First-principles data

Cu_Rh substitutional defect 0.5 Å beneath the Si-terminated MnP-type RhSi(011) surface, axes b < a < c; rev-vdW-DF2 (remark: this method missed its lab check on pure metals); Cu_Rh defect formation energy with chemical potentials from solid Cu and solid Rh: 1.18 eV; segregation energy E_seg with respect to the same type of site at a depth of 3.3 Å (negative if this site is favoured): -0.27 eV
Mg in place of one Mo atom in the top plane of the Mo(110) surface; RPBE on rescaled rev-vdW-DF2 geometries (remark: the same calculation in rev-vdW-DF2 missed its lab check on pure metals); Mg_Mo defect formation energy with chemical potentials from solid Mg and solid Mo: -0.36 eV; segregation energy E_seg with respect to the same type of site at a depth of 4.4 Å (negative if this site is favoured): -1.11 eV
O in place of one Si atom 4.5 Å below the Si-terminated hexagonal MoSi2(10-11) surface, O relaxes off the site; r2SCAN+rVV10 on rescaled rev-vdW-DF2 geometries (remark: the same calculation in rev-vdW-DF2 missed its lab check on pure metals); substitution energy of O for Si (O referenced to gas-phase H2O minus H2, Si to solid Si): 3.11 eV
one platinum atom incorporated substitutionally on the titanium sublattice 1.3 Å beneath the C49-TiSi2(021) surface terminated by silicon, axes a < c < b, Pt relaxes off the site; BEEF-vdW on rescaled rev-vdW-DF2 geometries (remark: the same calculation in rev-vdW-DF2 missed its lab check on pure metals; the real surface would probably be partly covered by its own adatoms); Pt_Ti defect formation energy with chemical potentials from solid Pt and solid Ti: 1.14 eV; segregation energy E_seg with respect to the same type of site at a depth of 4.5 Å (negative if this site is favoured): -1.37 eV
Co/Si-terminated CoSi2(110) with one Co atom 3.8 Å below the surface replaced by Br; RPBE on rescaled rev-vdW-DF2 geometries (remark: the same calculation in rev-vdW-DF2 missed its lab check on pure metals); energy to replace cobalt with bromine, using ferromagnetic solid cobalt and gas-phase HBr minus ½ H2 as reservoirs: 4.57 eV
P replacing one Ni atom in the topmost atomic layer of the Ni-terminated (100) surface of δ-Ni2Si, axes b < a < c; r2SCAN+rVV10 on rescaled rev-vdW-DF2 geometries (remark: the same calculation in rev-vdW-DF2 missed its lab check on pure metals; the clean slab may be magnetic; metastable, as the impurity lies lower away from the site); incorporation energy of P in place of Ni (P supplied by gaseous PH3 minus 3/2 H2, removed atom added to the ferromagnetic Ni crystal): -0.43 eV
one nickel atom incorporated on the rhodium sublattice of RhAl at 0.2 Å below the Al/Rh-terminated (110) face; rev-vdW-DF2 (remark: this method missed its lab check on pure metals); formation energy of substitutional Ni with respect to elemental solid Rh and ferromagnetic bulk Ni: 0.74 eV; segregation energy E_seg with respect to the same type of site at a depth of 4.3 Å (negative if this site is favoured): -0.34 eV
N_Si in IrSi(011) (Si termination, depth 1.5 Å), axes b < a < c, N relaxes off the site; r2SCAN+rVV10 on rescaled rev-vdW-DF2 geometries (remark: the same calculation in rev-vdW-DF2 missed its lab check on pure metals); substitution energy E_sub with NH3 gas minus 3/2 H2 as the N reservoir and solid Si as the Si reservoir: 4.72 eV; segregation energy E_seg with respect to the same type of site at a depth of 4.5 Å (negative if this site is favoured): -0.79 eV
Mg in place of one Ti atom in the top plane of the Ti(0001) surface; rev-vdW-DF2 (remark: this method missed its lab check on pure metals; magnetic, but relaxed without spin; run without spin, though it may be magnetic); Mg_Ti defect formation energy with chemical potentials from solid Mg and solid Ti: -0.45 eV
C_W defect 5.1 Å beneath the Si-terminated surface of tetragonal WSi2(112), C relaxes off the site; rev-vdW-DF2 (remark: this method missed its lab check on pure metals; metastable, as a structure with a displaced host atom lies lower); ΔE for host + CH4(g) → host with C in place of one W + 2 H2(g) + W(s): 6.21 eV
Cu in place of one Ta atom 4.2 Å below the Si-terminated TaSi2(10-12) surface; BEEF-vdW on rescaled rev-vdW-DF2 geometries (remark: the same calculation in rev-vdW-DF2 missed its lab check on pure metals); Cu_Ta defect formation energy with chemical potentials from solid Cu and solid Ta: 3.39 eV
Si_Rh defect 1.8 Å below the Rh(100) surface; RPBE on rescaled rev-vdW-DF2 geometries (remark: the same calculation in rev-vdW-DF2 missed its lab check on pure metals); Si_Rh defect formation energy with chemical potentials from solid Si and solid Rh: -1.45 eV; segregation energy E_seg with respect to the same type of site at a depth of 3.7 Å (negative if this site is favoured): -0.33 eV
C in place of one Ir atom 2.2 Å below the stepped Ir(211) surface, C relaxes off the site; BEEF-vdW on rescaled rev-vdW-DF2 geometries (remark: the same calculation in rev-vdW-DF2 missed its lab check on pure metals); ΔE for host + CH4(g) → host with C in place of one Ir + 2 H2(g) + Ir(s): 2.13 eV; segregation energy E_seg with respect to the same type of site at a depth of 4.6 Å (negative if this site is favoured): -2.12 eV
Si_Ta defect at a depth of 0.9 Å in N-terminated ε-TaN(10-11); RPBE on rescaled rev-vdW-DF2 geometries (remark: the same calculation in rev-vdW-DF2 missed its lab check on pure metals); Si_Ta defect formation energy with chemical potentials from solid Si and solid Ta: 1.73 eV; segregation energy E_seg with respect to the same type of site at a depth of 3.3 Å (negative if this site is favoured): -0.84 eV
Ni_Al in Al3Ti(110) (Al termination, depth 1.1 Å); BEEF-vdW on rescaled rev-vdW-DF2 geometries (remark: the same calculation in rev-vdW-DF2 missed its lab check on pure metals); formation energy of substitutional Ni with respect to elemental solid Al and ferromagnetic bulk Ni: 0.57 eV; segregation energy E_seg with respect to the same type of site at a depth of 4.0 Å (negative if this site is favoured): -0.38 eV
Sn in place of one Co atom 1.9 Å below the ferromagnetic Co(0001) surface; BEEF-vdW on rescaled rev-vdW-DF2 geometries (remark: the same calculation in rev-vdW-DF2 missed its lab check on pure metals); substitution energy (Sn taken from solid α-Sn, Co returned to ferromagnetic solid Co): 1.05 eV; segregation energy E_seg with respect to the same type of site at a depth of 4.0 Å (negative if this site is favoured): 0.20 eV
Al/Ru-terminated RuAl(110) with one outermost Al atom replaced by B; r2SCAN+rVV10 on rescaled rev-vdW-DF2 geometries (remark: the same calculation in rev-vdW-DF2 missed its lab check on pure metals; the slab may have a lower magnetic state); substitution energy E_sub with BH3 gas minus 3/2 H2 as the B reservoir and solid Al as the Al reservoir: 0.51 eV; segregation energy E_seg with respect to the same type of site at a depth of 4.2 Å (negative if this site is favoured): -0.65 eV
Si-terminated Mo3Si(110) with one Mo atom 1.5 Å below the surface replaced by Sb, Sb relaxes off the site; RPBE on rescaled rev-vdW-DF2 geometries (remark: the same calculation in rev-vdW-DF2 missed its lab check on pure metals); substitution energy E_sub with SbH3 gas minus 3/2 H2 as the Sb reservoir and solid Mo as the Mo reservoir: -0.03 eV; segregation energy E_seg with respect to the same type of site at a depth of 4.1 Å (negative if this site is favoured): -2.04 eV
P in place of one Ru atom 0.8 Å below the stepped Ru(10-15) surface; r2SCAN+rVV10 on rescaled rev-vdW-DF2 geometries (remark: the same calculation in rev-vdW-DF2 missed its lab check on pure metals); substitution energy E_sub with PH3 gas minus 3/2 H2 as the P reservoir and solid Ru as the Ru reservoir: -1.49 eV; segregation energy E_seg with respect to the same type of site at a depth of 3.9 Å (negative if this site is favoured): -1.85 eV
one aluminum atom incorporated on the titanium sublattice of TiSi at 0.4 Å below the Si/Ti-terminated (210) face, axes b < c < a; rev-vdW-DF2 (remark: this method missed its lab check on pure metals); Al_Ti defect formation energy with chemical potentials from solid Al and solid Ti: 1.10 eV; segregation energy E_seg with respect to the same type of site at a depth of 5.1 Å (negative if this site is favoured): -1.60 eV
one arsenic atom incorporated on the iridium sublattice of IrAl at 4.4 Å below the Al/Ir-terminated (110) face; rev-vdW-DF2 (remark: this method missed its lab check on pure metals); substitution energy E_sub with AsH3 gas minus 3/2 H2 as the As reservoir and solid Ir as the Ir reservoir: 2.68 eV
Si-terminated NiSi2(111) with one Ni atom 3.8 Å below the surface replaced by Al; BEEF-vdW on rescaled rev-vdW-DF2 geometries (remark: the same calculation in rev-vdW-DF2 missed its lab check on pure metals; metastable, as a structure with a displaced host atom lies lower); formation energy of substitutional Al on the Ni site, referenced to solid Al and ferromagnetic solid Ni: 2.72 eV
C in place of one W atom 4.4 Å below the W(110) surface, C relaxes off the site; BEEF-vdW on rescaled rev-vdW-DF2 geometries (remark: the same calculation in rev-vdW-DF2 missed its lab check on pure metals); ΔE for host + CH4(g) → host with C in place of one W + 2 H2(g) + W(s): 4.40 eV
one Cl atom replacing one Al atom 5.3 Å under the Al-terminated (110) face of Al3Ta; r2SCAN+rVV10 on rescaled rev-vdW-DF2 geometries (remark: the same calculation in rev-vdW-DF2 missed its lab check on pure metals); substitutional formation energy E_f (μ_Cl from gaseous HCl minus 1/2 H2, μ_Al from bulk solid Al): 4.19 eV
Co/Si-terminated CoSi(100) with one Co atom 4.3 Å below the surface replaced by C, C relaxes off the site; BEEF-vdW on rescaled rev-vdW-DF2 geometries (remark: the same calculation in rev-vdW-DF2 missed its lab check on pure metals; the clean slab may be magnetic; run without spin, though it may be magnetic); substitution energy with C referenced to gas-phase CH4 minus 2 H2 and Co to ferromagnetic bulk Co: 5.69 eV
B in place of one Cu atom 3.7 Å below the Cu(110) surface; BEEF-vdW on rescaled rev-vdW-DF2 geometries (remark: the same calculation in rev-vdW-DF2 missed its lab check on pure metals; a whole plane shifted sideways, so it may depend on the slab's size); substitution energy E_sub with BH3 gas minus 3/2 H2 as the B reservoir and solid Cu as the Cu reservoir: 0.99 eV
Ni/Si-terminated NiSi(111) with one Ni atom 0.5 Å below the surface replaced by Ge, axes b < a < c; BEEF-vdW on rescaled rev-vdW-DF2 geometries (remark: the same calculation in rev-vdW-DF2 missed its lab check on pure metals; a host atom moved far off its site); formation energy of substitutional Ge on the Ni site, referenced to solid Ge and ferromagnetic solid Ni: 0.80 eV; segregation energy E_seg with respect to the same type of site at a depth of 4.0 Å (negative if this site is favoured): -2.12 eV
Sn_Ta defect 4.6 Å below the Ta(110) surface; RPBE on rescaled rev-vdW-DF2 geometries (remark: the same calculation in rev-vdW-DF2 missed its lab check on pure metals); E_f(Sn_Ta) with μ_Sn from solid α-Sn and μ_Ta from solid Ta: -0.07 eV
In_Si in NbSi2(10-12) (Si termination, depth 1.9 Å); r2SCAN+rVV10 on rescaled rev-vdW-DF2 geometries (remark: the same calculation in rev-vdW-DF2 missed its lab check on pure metals; not fully relaxed); substitution energy E_sub with InH3 gas minus 3/2 H2 as the In reservoir and solid Si as the Si reservoir: 0.03 eV; segregation energy E_seg with respect to the same type of site at a depth of 4.1 Å (negative if this site is favoured): 0.23 eV
Al/Sc-terminated Al3Sc(111) with one Al atom 4.9 Å below the surface replaced by P; r2SCAN+rVV10 on rescaled rev-vdW-DF2 geometries (remark: the same calculation in rev-vdW-DF2 missed its lab check on pure metals); substitution energy E_sub with PH3 gas minus 3/2 H2 as the P reservoir and solid Al as the Al reservoir: -0.13 eV
substitutional molybdenum on an ruthenium site in a-Ru80P20, mean over sites; DFT (r2SCAN) (remark: not checked against measurements; a learned potential made the glass); site-substitution energy against elemental bulk Mo and Ru: -0.45 eV
Ru on Mo's site in amorphous Mo2C, mean over sites; RPBE on r2SCAN geometries (remark: not checked against measurements; a learned potential made the glass); site-substitution energy against elemental bulk Ru and Mo: 0.24 eV